monoclinic HfO₂ [P2₁/c], Lu_Hf-Si_Hf associate, charge -1, C1 symmetry, local vibrational mode: the 2nd highest of 2, mainly a stretch of O-Si | r2SCAN (remark: may lie within the host's longitudinal optical band) | share of the mode's kinetic energy (on an O 1.66 Å from the defect's Si): 0.54 | share of the mode's kinetic energy (on the defect's Si): 0.23 | share of the mode's kinetic energy (on an O 1.69 Å from the defect's Si): 0.09
diamond cubic Si [Fd3̄m], C_Si-Sn_Si associate, charge 0, C3v symmetry, local vibrational mode: the highest of 2, 2-fold degenerate | r2SCAN | share of the mode's kinetic energy (on the defect's C): 0.81 | share of the mode's kinetic energy (on a Si 1.98 Å from the defect's C, the highest in share of 3 such): 0.06 | share of the mode's kinetic energy (on a Si 1.98 Å from the defect's C, the 2nd highest in share of 3 such): 0.06 | share of the mode's kinetic energy (on a Si 1.98 Å from the defect's C, the 3rd highest in share of 3 such): 0.06
alpha-quartz SiO₂, B_Si-Cuᵢ associate, charge 0, C1 symmetry, local vibrational mode: the 4th highest of 4, in a phonon gap | r2SCAN (remark: may lie within the host's longitudinal optical band) | share of the mode's kinetic energy (on an O 1.42 Å from the defect's B): 0.02 | angle of the motion from the c axis (for the defect's B): 80 degrees
4H-SiC [P63mc], Mg on Si's site next to Mg on Si's site, 4H polytype, charge -1, C1 but nearly Cs symmetry, local vibrational mode: the highest of 3, mostly of atoms other than the defect's Mg, in a phonon gap | r2SCAN (remark: the ground state's spin is unsure) | share of the mode's kinetic energy (on a C 2.06 Å from the defect's Mg): 0.59 | share of the mode's kinetic energy (on the defect's Mg): 0.05
beta-Si₃N₄, C_N-C_Si associate, charge +1, C1 symmetry, local vibrational mode: the highest of 4, in a phonon gap | r2SCAN (remark: the structure may be metastable in r2SCAN) | share of the mode's kinetic energy (on an N 1.49 Å from the defect's C): 0.02